rev-vdW-DF2 predicts that a stack of two antiparallel ZrSe2 monolayers slipping from the AbC AcB to the AbC BaC stacking sequence (under a normal load of 1 GPa, stacking sequence read from the bottom, uppercase = anion) (remark: not checked against measurements; sensitive to the choice of valence shells) has a sliding barrier ΔE of 19.18 meV per unit cell, a barrier height per unit area along the sliding path of 1.560 meV/Å² and a peak interlayer shear stress τ_max of 360 MPa.
rev-vdW-DF2//r2SCAN+rVV10 predicts that the reaction [C5H13O2Si]* + Mo(cht)(CO)3 → [C5H13O2Si]Mo(cht)(CO)2* + CO (Mo(cht)(CO)3 = tricarbonyl(cycloheptatriene)molybdenum) at a full inhibitor layer of trimethoxy(propyl)silane (bound by Si(nPr)(OMe)3 + H* → SiC5H13O2* + CH4O; 2.8 per nm²), less one molecule per cell, on a-SiO2 with an OH site density of 4.1 sites/nm² (slab cell with a surface area of 1.45 nm²) (remark: not checked against measurements; from a constrained structure, not a true saddle; one patch of a glass that a learned potential made; the constraint may raise the top; the slab has a lower form) has a ΔE‡ relative to the separated reactants of 1.31 eV and a ΔE‡ (from the adsorbed state) of 2.18 eV.
LC-ωPBE-D3(BJ)/SMD//B3LYP-D4 with no outer waters predicts that the aqueous conversion of [MoO3(C2H3O2)2(H2O)]²⁻ (distorted octahedral, singlet, ligand bound by 2 carboxyl O) to [MoO3(C2H3O2)2]²⁻ (octahedral, singlet, ligand bound by 3 carboxyl O) (balanced by liquid water; ligand, in any protonation state: acetate) (remark: not checked against measurements) has a standard Gibbs free energy change at 25 °C of -9.1 kJ/mol.
ωB97M-V/SMD//B3LYP-D4 predicts that the aqueous cleavage of the Ge-O bond of GeH3-OH by HF with H3O⁺ (3 further explicit waters, etchant at 1 mol/L, its parts already together, associative path) (remark: this method missed its lab check; rough, as its top isn't a saddle) has a Δ‡G at 25 °C (greatest increase from the reactants or any preceding local minimum) of 14.5 kJ/mol and a log10 of the per-bond transition state theory rate in s⁻¹ at 25 °C with 1 M preformed etchant complex of 10.3.